Simulation summary

UPt5 (space group F-43m) by r2SCAN -> cell volume per atom 17 A^3/atom
AlF3 (space group Pm-3m) by an optimally tuned hybrid -> theoretical band-gap energy 14.2 eV; vs experiment: AlF3 (R-3c): band gap = 11.0 eV (approximate value)
Al3BN4 (space group Pmn2_1), v_B⁰, boron chemical potential at its upper limit by r2SCAN -> E_form 8.3 eV
NaAlSiTeSe2S (space group P1) by r²SCAN+rVV10 -> formation energy from the elements -0.9 eV/atom
Nb3Ni2Si (space group Fd-3m) by PBEsol -> shear modulus μ 62 GPa, elastic modulus (E) 168 GPa
Eu3ClF6 (space group P63/m) by r2SCAN (remark: the magnetic order is undecided) -> maximum atomic magnetic moment μ_max 6.47 μ_B, saturation magnetization 1.42 T, Fermi-level spin polarization magnitude 100 %, energy gain of the FM state over the most stable alternative spin configuration 0.0 meV per magnetic atom
Ti8Al4CN3 (space group P-3m1), (01-11)-oriented surface by r2SCAN -> surface energy 2.0 J/m²
VWNiPt3 (space group Pmmn) by r2SCAN -> net spin moment 0.0 μB per atom
Ni8PdCu (space group P4/m) by r²SCAN+rVV10 -> net spin moment 0.6 μB per atom
CdFe15TiGe7O32 (space group Cm) by r²SCAN+U -> formation energy from the elements -1.8 eV/atom
Cs2NaY4CuTa8O28 (space group C2) by HSE06 -> theoretical band-gap energy 3.1 eV
YPt2Cu6Au4 (space group Immm) by r2SCAN -> cell volume per atom 15 A^3/atom